DFT results

| Crystal | Space group | Functional | ΔE_f [eV per atom] |
|---|---|---|---|
| hexagonal Re₃B₄ | P6₃/mmc | r2SCAN | -0.3 |
| orthorhombic Be₂TeSe | Pna2₁ | r2SCAN | -0.7 |